Calculated properties

GGA-PBEsol predicts that Heusler TiCo2Al in Fm-3m has a computed band gap of 0.00 eV. MACE-MPA-0 (machine-learned potential) predicts that the rhenium oxide ReO3 in P6/mmm (remark: without LO-TO splitting) has a top optical phonon of 838 cm-1. HISS+SOC predicts that Hf2 Mn2 Si4 V1 Zr1 in Cm (+2.4% [010] uniaxial strain, lateral dimensions fixed) has a density of states within about 0.2 eV of the Fermi level of 0.344 states/eV per atom. BLYP predicts that intermetallic W2Ru7Ir in P3m1 has a density of states within about 0.2 eV of the Fermi level of 0.855 states/eV per atom.